Calculated properties

Within rev-vdW-DF2, W2Re2Se5Te3 (space group P3m1) is found to have an a of 3.386 angstrom, a unit-cell parameter c of 26.70 angstrom, a density ρ of 9.507 g/cc and a mean distance to the closest neighbouring atom of 2.603 angstrom.
Pd7In (space group I4/mmm) was studied in DFT-r2SCAN, where its a equals 3.952 angstrom, its unit-cell parameter c equals 15.87 angstrom, its density ρ equals 11.52 g/cc, its mean distance to the closest neighbouring atom equals 2.783 angstrom, its shortest In–neighbor distance in the first coordination shell equals 2.794 angstrom and its maximum distance from In to its first-shell neighbors equals 2.815 angstrom.
Within DFT-r2SCAN, WCr10 (space group C2/m) (+0.5% biaxial strain in the (010) plane) is found to have an a of 9.097 angstrom, a b of 2.863 angstrom, a unit-cell parameter c of 10.40 angstrom, a density ρ of 8.942 g/cc, a mean distance to the closest neighbouring atom of 2.459 angstrom and a shortest W–neighbor distance in the first coordination shell of 2.533 angstrom.
Within DFT-r2SCAN, W3Au (space group Pm-3n) (-1.6% [111] uniaxial strain) is found to have an a of 5.041 angstrom, a density ρ of 19.41 g/cc, a mean distance to the closest neighbouring atom of 2.595 angstrom, a shortest Au–neighbor distance in the first coordination shell of 2.818 angstrom, a maximum distance from Au to its first-shell neighbors of 2.818 angstrom and a strain averaged over the two transverse directions of 0.747 %.